Computed values

[PET-MAD-S 1.6 (machine-learned potential)] rhombohedral Ga₂SbCl (space group R3̄m, #166): formation energy = -0.18 eV per atom
[PBEsol] rhombohedral Pb₆ZnTe₇ (space group R3̄m, #166): formation energy = -0.32 eV per atom